Calculated properties

RPA@r²SCAN predicts that B2NAs [I-42d] has a ΔE_f of -0.18 eV per atom.